Calculated properties

| compound | symmetry | system | theory | remark | highest zone-center phonon [cm⁻¹] |
|---|---|---|---|---|---|
| HfTaTi2N4 | Pmmm | - | PBEsol | without LO-TO splitting | 628 |
| KAgTl2O2 | Cm | with the lattice vectors of KNaTl2O2 | r²SCAN | without LO-TO splitting | 363 |
| W2InSi3 | P4mm | - | PET-OMat-S (machine-learned potential) | without LO-TO splitting | 434 |
| WO3 | P-421m | -2.25% (100) biaxial strain | r²SCAN | without LO-TO splitting | 1051 |